Calculated properties

1. clean Pt(111) surface, MoCl5 adsorbed on a full inhibitor layer of ethanol (bound by EtOH → C2H5O* + ½ H2; 4.2 per nm²), lateral cell area: 1.67 nm²: transition-state theory on rev-vdW-DF2//r2SCAN+rVV10 (remark: not checked against measurements; the reference layer relaxed to a lower form; with estimated vibrations) Arrhenius E$_a$ for molecular desorption at 400 °C 0.70 eV, log10(k$_{des}$/s⁻¹) for molecular desorption at 250 °C 11.3, log10(k$_{des}$/s⁻¹) for molecular desorption at 400 °C 12.9
2. non-crystalline SiO$_2$ with 4.1 surface OH groups per square nanometer, (2,4-dimethylpentadienyl)(ethylcyclopentadienyl)ruthenium adsorbed on a full inhibitor layer of acetic acid (bound by AcOH + OH* → C2H3O2* + H2O; 3.4 per nm²), less one molecule per cell,, lateral cell area: 1.45 nm²: transition-state theory on ωB97M-V//r2SCAN+rVV10 (remark: not checked against measurements; one patch of a glass that a learned potential made; the slab has a lower form; with estimated vibrations) Arrhenius E$_a$ for molecular desorption at 250 °C 0.77 eV, log10(k$_{des}$/s⁻¹) for molecular desorption at 150 °C 9.7, log10(k$_{des}$/s⁻¹) for molecular desorption at 250 °C 11.4, log10(k$_{des}$/s⁻¹) for molecular desorption at 350 °C 12.6
3. clean TiSi$_2$(001) with the C54 structure, H2 adsorbed, lateral cell area: 1.57 nm²: transition-state theory on rev-vdW-DF2//r2SCAN+rVV10 (remark: not checked against measurements; the slab has a lower form) Arrhenius E$_a$ for molecular desorption at 250 °C 0.29 eV, log10(k$_{des}$/s⁻¹) for molecular desorption at 150 °C 11.2, log10(k$_{des}$/s⁻¹) for molecular desorption at 250 °C 11.9, log10(k$_{des}$/s⁻¹) for molecular desorption at 350 °C 12.3, log10(k$_{des}$/s⁻¹) for molecular desorption at 450 °C 12.7
4. NH$_2$/NH-terminated amorphous Si$_3$N$_4$ (4.3 NH$_2$/nm², 4.3 NH/nm²), H2O adsorbed on a full inhibitor layer of benzotriazole (bound by benzotriazole + NH2* → C6H4N3* + NH3; 3.4 per nm²), lateral cell area: 1.16 nm²: transition-state theory on ωB97M-V//r2SCAN+rVV10 (remark: r2SCAN+rVV10 missed its lab check on layers' densities and losses; one patch of a glass that a learned potential made; the slab has a lower form) Arrhenius E$_a$ for molecular desorption at 250 °C 0.48 eV, log10(k$_{des}$/s⁻¹) for molecular desorption at 150 °C 9.9, log10(k$_{des}$/s⁻¹) for molecular desorption at 250 °C 11.1, log10(k$_{des}$/s⁻¹) for molecular desorption at 350 °C 11.8, log10(k$_{des}$/s⁻¹) for molecular desorption at 450 °C 12.3
5. non-crystalline Ta$_2$O$_5$ with 4.7 surface OH groups per square nanometer, MoCl5 adsorbed on a full inhibitor layer of butylphosphonic acid (bound by BuPO3H2 + OH* → PC4H10O3* + H2O; 4.7 per nm²), less one molecule per cell,, lateral cell area: 1.27 nm²: transition-state theory on r2SCAN+rVV10 (remark: not checked against measurements; one patch of a glass that a learned potential made; the reference layer relaxed to a lower form; the slab has a lower form; with estimated vibrations) Arrhenius E$_a$ for molecular desorption at 400 °C 1.13 eV, log10 of the pre-exponential factor for molecular desorption in s⁻¹ at 400 °C 16.9, log10(k$_{des}$/s⁻¹) for molecular desorption at 250 °C 6.0, log10(k$_{des}$/s⁻¹) for molecular desorption at 400 °C 8.5, log10(k$_{des}$/s⁻¹) for molecular desorption at 550 °C 10.0
6. bare TiN(100) slab, Mo(C6H6)2 adsorbed, lateral cell area: 1.16 nm²: transition-state theory on rev-vdW-DF2//r2SCAN+rVV10 (remark: not checked against measurements; a structure isn't fully relaxed) Arrhenius E$_a$ for molecular desorption at 250 °C 0.62 eV, log10(k$_{des}$/s⁻¹) for molecular desorption at 150 °C 8.7, log10(k$_{des}$/s⁻¹) for molecular desorption at 250 °C 10.1, log10(k$_{des}$/s⁻¹) for molecular desorption at 350 °C 11.0, log10(k$_{des}$/s⁻¹) for molecular desorption at 450 °C 11.7
7. clean Mo(110) surface, benzotriazole adsorbed, lateral cell area: 1.12 nm²: transition-state theory on r2SCAN+rVV10 Arrhenius E$_a$ for molecular desorption at 250 °C 4.14 eV, log10 of the pre-exponential factor for molecular desorption in s⁻¹ at 250 °C 19.5, log10(k$_{des}$/s⁻¹) for molecular desorption at 150 °C -29.9, log10(k$_{des}$/s⁻¹) for molecular desorption at 250 °C -20.4, log10(k$_{des}$/s⁻¹) for molecular desorption at 350 °C -14.0, log10(k$_{des}$/s⁻¹) for molecular desorption at 450 °C -9.5
8. bare Cu(111), Hf(NO3)4 adsorbed on a full inhibitor layer of butanethiol (bound by BuSH → C4H9S* + ½ H2; 6.1 per nm²), less one molecule per cell,, 1.48 nm² cell: transition-state theory on r2SCAN+rVV10 (remark: not checked against measurements; the adsorbed precursor is ionized, so this holds only at about one per cell; with estimated vibrations) Arrhenius E$_a$ for molecular desorption at 250 °C 0.86 eV, log10 of the pre-exponential factor for molecular desorption in s⁻¹ at 250 °C 17.7, log10(k$_{des}$/s⁻¹) for molecular desorption at 150 °C 7.4, log10(k$_{des}$/s⁻¹) for molecular desorption at 250 °C 9.3, log10(k$_{des}$/s⁻¹) for molecular desorption at 350 °C 10.7
9. non-crystalline Al$_2$O$_3$ with 7.2 surface OH groups per square nanometer, MoO2Cl2 adsorbed on a full inhibitor layer of ethanol (bound by EtOH + OH* → C2H5O* + H2O; 5.4 per nm²), lateral cell area: 1.11 nm²: transition-state theory on HSE06-D3(BJ)//r2SCAN+rVV10 (remark: not checked against measurements; one patch of a glass that a learned potential made; the slab has a lower form; with estimated vibrations) Arrhenius E$_a$ for molecular desorption at 400 °C 0.93 eV, log10(k$_{des}$/s⁻¹) for molecular desorption at 250 °C 9.2, log10(k$_{des}$/s⁻¹) for molecular desorption at 400 °C 11.2, log10(k$_{des}$/s⁻¹) for molecular desorption at 550 °C 12.5
10. clean W(110) surface, pentakis(dimethylamido)tantalum adsorbed on a full inhibitor layer of aniline (bound by aniline → C6H6N* + ½ H2; 2.0 per nm²), less one molecule per cell,, lateral cell area: 1.48 nm²: transition-state theory on rev-vdW-DF2//r2SCAN+rVV10 (remark: not checked against measurements; with estimated vibrations) Arrhenius E$_a$ for molecular desorption at 250 °C 0.91 eV, log10(k$_{des}$/s⁻¹) for molecular desorption at 150 °C 8.7, log10(k$_{des}$/s⁻¹) for molecular desorption at 250 °C 10.8, log10(k$_{des}$/s⁻¹) for molecular desorption at 350 °C 12.2
11. clean Ru(0001) surface, MoCl5 adsorbed on a full inhibitor layer of bis(dimethylamino)dimethylsilane (bound by SiMe2(NMe2)2 → SiC6H17N2* + ½ H2; 1.9 per nm²), lateral cell area: 1.57 nm²: transition-state theory on optB88-vdW//r2SCAN+rVV10 (remark: not checked against measurements; the adsorbed precursor is ionized, so this holds only at about one per cell; with estimated vibrations) Arrhenius E$_a$ for molecular desorption at 400 °C 1.92 eV, log10(k$_{des}$/s⁻¹) for molecular desorption at 250 °C -1.7, log10(k$_{des}$/s⁻¹) for molecular desorption at 400 °C 2.5, log10(k$_{des}$/s⁻¹) for molecular desorption at 550 °C 5.1
12. H-terminated Co(0001) with one H atom in every fcc hollow, HfCl4 adsorbed, lateral cell area: 0.84 nm²: transition-state theory on r2SCAN+rVV10 (remark: not checked against measurements; another reaction may be faster) Arrhenius E$_a$ for molecular desorption at 250 °C 0.37 eV, log10 of the pre-exponential factor for molecular desorption in s⁻¹ at 250 °C 16.1, log10(k$_{des}$/s⁻¹) for molecular desorption at 150 °C 11.6, log10(k$_{des}$/s⁻¹) for molecular desorption at 250 °C 12.5, log10(k$_{des}$/s⁻¹) for molecular desorption at 350 °C 13.1
13. Si(100)-(2×1) with two H per dimer, one on each dimer atom, (benzene)(1,3-cyclohexadiene)ruthenium adsorbed, lateral cell area: 1.18 nm²: transition-state theory on ωB97M-V//r2SCAN+rVV10 (remark: not checked against measurements) Arrhenius E$_a$ for molecular desorption at 250 °C 0.60 eV, log10(k$_{des}$/s⁻¹) for molecular desorption at 150 °C 10.1, log10(k$_{des}$/s⁻¹) for molecular desorption at 250 °C 11.5, log10(k$_{des}$/s⁻¹) for molecular desorption at 350 °C 12.4, log10(k$_{des}$/s⁻¹) for molecular desorption at 450 °C 13.0
14. hydroxylated monoclinic ZrO$_2$ (-111) surface with a bridging OH density of 4.5 nm⁻², bis(ethylcyclopentadienyl)ruthenium adsorbed on a full inhibitor layer of ethanol (bound by EtOH + OH* → C2H5O* + H2O; 4.5 per nm²), less one molecule per cell,, lateral cell area: 1.33 nm²: transition-state theory on optB88-vdW//r2SCAN+rVV10 (remark: not checked against measurements; with estimated vibrations) Arrhenius E$_a$ for molecular desorption at 250 °C 0.94 eV, log10(k$_{des}$/s⁻¹) for molecular desorption at 150 °C 7.0, log10(k$_{des}$/s⁻¹) for molecular desorption at 250 °C 9.2, log10(k$_{des}$/s⁻¹) for molecular desorption at 350 °C 10.6
15. amorphous TiO2 with 4.1 OH per nm², H2O adsorbed on a full inhibitor layer of butanethiol (bound by BuSH + OH* → C4H9S* + H2O; 2.7 per nm²), 1.46 nm² cell: transition-state theory on optB88-vdW//r2SCAN+rVV10 (remark: r2SCAN+rVV10 missed its lab check on layers' densities and losses; one patch of a glass that a learned potential made) Arrhenius E$_a$ for molecular desorption at 250 °C 0.66 eV, log10(k$_{des}$/s⁻¹) for molecular desorption at 150 °C 8.0, log10(k$_{des}$/s⁻¹) for molecular desorption at 250 °C 9.5, log10(k$_{des}$/s⁻¹) for molecular desorption at 350 °C 10.5, log10(k$_{des}$/s⁻¹) for molecular desorption at 450 °C 11.2
16. Cu$_2$O(100) surface bearing 5.6 bridging OH groups per nm², representing the native oxide of copper, tricarbonyl(trimethylenemethane)ruthenium adsorbed on a full inhibitor layer of bis(dimethylamino)dimethylsilane (bound by SiMe2(NMe2)2 + H* → SiC4H12N* + C2H7N; 1.4 per nm²), lateral cell area: 1.43 nm²: transition-state theory on optB88-vdW//r2SCAN+rVV10 (remark: not checked against measurements; with estimated vibrations) Arrhenius E$_a$ for molecular desorption at 250 °C 0.65 eV, log10(k$_{des}$/s⁻¹) for molecular desorption at 150 °C 9.8, log10(k$_{des}$/s⁻¹) for molecular desorption at 250 °C 11.3, log10(k$_{des}$/s⁻¹) for molecular desorption at 350 °C 12.3
17. amorphous HfO2 with 6.7 OH per nm², acetylacetone (enol) adsorbed, 1.19 nm² cell: transition-state theory on optB88-vdW//r2SCAN+rVV10 (remark: not checked against measurements; one patch of a glass that a learned potential made) Arrhenius E$_a$ for molecular desorption at 250 °C 1.33 eV, log10(k$_{des}$/s⁻¹) for molecular desorption at 150 °C 2.2, log10(k$_{des}$/s⁻¹) for molecular desorption at 250 °C 5.2, log10(k$_{des}$/s⁻¹) for molecular desorption at 350 °C 7.3, log10(k$_{des}$/s⁻¹) for molecular desorption at 450 °C 8.7
18. native oxide of molybdenum, modeled as amorphous MoO$_3$ with 4.1 OH per nm², tricarbonyl(trimethylenemethane)ruthenium adsorbed, lateral cell area: 1.46 nm²: transition-state theory on r2SCAN+rVV10 (remark: not checked against measurements; one patch of a glass that a learned potential made) Arrhenius E$_a$ for molecular desorption at 250 °C 0.66 eV, log10 of the pre-exponential factor for molecular desorption in s⁻¹ at 250 °C 17.3, log10(k$_{des}$/s⁻¹) for molecular desorption at 150 °C 9.4, log10(k$_{des}$/s⁻¹) for molecular desorption at 250 °C 10.9, log10(k$_{des}$/s⁻¹) for molecular desorption at 350 °C 11.9, log10(k$_{des}$/s⁻¹) for molecular desorption at 450 °C 12.6